Within GGA-PBEsol, K2NaNbO4 [I-4] is found to have a C33 of 28.74 GPa, a C44 of 19.54 GPa, a polycrystalline Poisson's ratio ν (Hill average) of 0.361, a polycrystalline P-wave velocity of 3.994 km s⁻¹, a shear sound speed (polycrystalline) of 1.863 km s⁻¹ and a Debye characteristic temperature from elastic data of 234.2 K. Within GGA-PBEsol, Nb3Co2Cu [No. 164] is found to have a C33 of 330.5 GPa, a C44 of 29.20 GPa, a polycrystalline Poisson's ratio ν (Hill average) of 0.375, a polycrystalline P-wave velocity of 5.477 km s⁻¹, a shear sound speed (polycrystalline) of 2.446 km s⁻¹ and a Debye characteristic temperature from elastic data of 341.3 K. Ba2AuAs [No. 160] was studied in GGA-PBEsol, where its C33 equals 43.57 GPa, its C44 equals 15.69 GPa, its polycrystalline Poisson's ratio ν (Hill average) equals 0.297, its polycrystalline P-wave velocity equals 2.682 km s⁻¹, its shear sound speed (polycrystalline) equals 1.440 km s⁻¹ and its Debye characteristic temperature from elastic data equals 144.6 K. Mg3CuAl3Si2 [No. 189] was studied in GGA-PBEsol, where its C33 equals 140.1 GPa, its C44 equals 43.02 GPa, its polycrystalline Poisson's ratio ν (Hill average) equals 0.257, its polycrystalline P-wave velocity equals 6.859 km s⁻¹, its shear sound speed (polycrystalline) equals 3.924 km s⁻¹ and its Debye characteristic temperature from elastic data equals 507.0 K. WPtAu [No. 129] was studied in GGA-PBEsol, where its C33 equals 315.1 GPa, its C44 equals 52.87 GPa, its polycrystalline Poisson's ratio ν (Hill average) equals 0.373, its polycrystalline P-wave velocity equals 4.069 km s⁻¹, its shear sound speed (polycrystalline) equals 1.833 km s⁻¹ and its Debye characteristic temperature from elastic data equals 245.0 K. Ti2RhPtZn2 [No. 187] was studied in GGA-PBEsol, where its C33 equals 299.8 GPa, its C44 equals 28.73 GPa, its polycrystalline Poisson's ratio ν (Hill average) equals 0.369, its polycrystalline P-wave velocity equals 4.927 km s⁻¹, its shear sound speed (polycrystalline) equals 2.246 km s⁻¹ and its Debye characteristic temperature from elastic data equals 310.6 K. Within SG4, ZnHgSnGeP4 [No. 82] is found to have a C33 of 108.5 GPa, a C44 of 51.38 GPa, a maximum zone-centre phonon frequency ω_max of the modelled cell of 376.9 1/cm, a polycrystalline Poisson's ratio ν (Hill average) of 0.280, a polycrystalline P-wave velocity of 4.830 km s⁻¹ and a shear sound speed (polycrystalline) of 2.669 km s⁻¹. La4Pd3O8 [I4/mmm] was studied in GGA-PBEsol, where its C33 equals 195.9 GPa, its C44 equals 8.98 GPa and its polycrystalline Poisson's ratio ν (Hill average) equals 0.380. KAgTe [No. 187] was studied in GGA-PBEsol, where its C33 equals 28.61 GPa, its C44 equals 8.69 GPa, its polycrystalline Poisson's ratio ν (Hill average) equals 0.276, its polycrystalline P-wave velocity equals 3.130 km s⁻¹, its shear sound speed (polycrystalline) equals 1.742 km s⁻¹ and its Debye characteristic temperature from elastic data equals 182.9 K. Within HSE, VTi3C4 [No. 139] is found to have a C33 of 604.8 GPa, a C44 of 217.2 GPa, a polycrystalline Poisson's ratio ν (Hill average) of 0.195, a polycrystalline P-wave velocity of 10.64 km s⁻¹, a shear sound speed (polycrystalline) of 6.550 km s⁻¹ and a Debye characteristic temperature from elastic data of 1012 K. Within GGA-PBEsol, TiCuAg [No. 107] is found to have a C33 of 214.6 GPa, a C44 of 75.96 GPa and a largest local magnetic moment (spin contribution) of 0.269 Bohr magnetons. TiV3C2P2 [P3m1] was studied in GGA-PBEsol, where its C33 equals 412.6 GPa, its C44 equals 226.5 GPa, its polycrystalline Poisson's ratio ν (Hill average) equals 0.220, its polycrystalline P-wave velocity equals 9.123 km s⁻¹, its shear sound speed (polycrystalline) equals 5.464 km s⁻¹ and its Debye characteristic temperature from elastic data equals 806.8 K. Within GGA-PBEsol, ordered Mg0.5Hg0.5Te [No. 156] is found to have a C33 of 62.51 GPa, a C44 of 9.85 GPa, a polycrystalline Poisson's ratio ν (Hill average) of 0.359, a polycrystalline P-wave velocity of 3.056 km s⁻¹, a shear sound speed (polycrystalline) of 1.433 km s⁻¹ and a Debye characteristic temperature from elastic data of 148.2 K. Within GGA-PBEsol, W3NbC4 [No. 187] is found to have a C33 of 916.1 GPa, a C44 of 240.5 GPa, a polycrystalline Poisson's ratio ν (Hill average) of 0.240, a polycrystalline P-wave velocity of 7.088 km s⁻¹, a shear sound speed (polycrystalline) of 4.144 km s⁻¹ and a Debye characteristic temperature from elastic data of 624.4 K. Within HSE, ordered Pd2Ge0.5Si0.5 [No. 99] is found to have a C33 of 317.8 GPa, a C44 of 48.38 GPa, a polycrystalline Poisson's ratio ν (Hill average) of 0.362, a polycrystalline P-wave velocity of 4.924 km s⁻¹, a shear sound speed (polycrystalline) of 2.290 km s⁻¹ and a Debye characteristic temperature from elastic data of 311.8 K. Within HSE, MgLaCo2P2 [No. 164] is found to have a C33 of 231.3 GPa, a C44 of 78.09 GPa, a polycrystalline Poisson's ratio ν (Hill average) of 0.261, a polycrystalline P-wave velocity of 6.035 km s⁻¹, a shear sound speed (polycrystalline) of 3.433 km s⁻¹ and a Debye characteristic temperature from elastic data of 456.7 K.